BaLaO<sub>2</sub> (P6<sub>3</sub>/mmc, No. 194); r2SCAN; theoretical density 6.54 g/cc; energy relative to competing phases 95 meV/atom; E<sub>coh</sub> 5.82 eV atom⁻¹; density of states at the Fermi level 0.18 per eV per atom
MnOs (Pm-3m); r2SCAN; theoretical density 15.13 g/cc; E<sub>coh</sub> 5.73 eV atom⁻¹; density of states at the Fermi level 0.436 per eV per atom
CrFeNi2 (C2/m); r2SCAN; theoretical density 8.13 g/cc; energy relative to competing phases 84 meV/atom; E<sub>coh</sub> 4.37 eV atom⁻¹; density of states at the Fermi level 0.45 per eV per atom
MoGa<sub>2</sub>As<sub>4</sub> (I-4, No. 82); r2SCAN; theoretical density 5.27 g/cc; E<sub>coh</sub> 3.16 eV atom⁻¹; density of states at the Fermi level 0.294 per eV per atom
Mg<sub>7</sub>B (Cmcm, No. 63); r2SCAN; theoretical density 1.86 g/cc; energy relative to competing phases 70 meV/atom; E<sub>coh</sub> 2.23 eV atom⁻¹; density of states at the Fermi level 0.37 per eV per atom
La<sub>5</sub>Ti<sub>4</sub>N<sub>10</sub> (I4/mmm, No. 139); r2SCAN; theoretical density 6.16 g/cc; energy relative to competing phases -31 meV/atom; E<sub>coh</sub> 6.25 eV atom⁻¹; density of states at the Fermi level 0.18 per eV per atom
Fe<sub>7</sub>Ge (Im-3m, No. 229); r²SCAN+rVV10; theoretical density 8.15 g/cc; energy relative to competing phases 0 meV/atom; E<sub>coh</sub> 4.88 eV atom⁻¹; density of states at the Fermi level 0.44 per eV per atom
Cu<sub>2</sub>CSe<sub>3</sub> (C2, No. 5); r²SCAN+rVV10; theoretical density 5.32 g/cc; energy relative to competing phases 85 meV/atom; E<sub>coh</sub> 4.06 eV atom⁻¹; density of states at the Fermi level 0.46 per eV per atom